We ran r2SCAN+rVV10 on Mo3Rh4Co (Cmm2) and found that its calculated band-gap energy is 0.00 eV. We ran r²SCAN on rhombohedral Mg2HfBiO6 (R3) (under biaxial strain of -1.2% in the (0001) plane) and found that its calculated band-gap energy is 0.00 eV.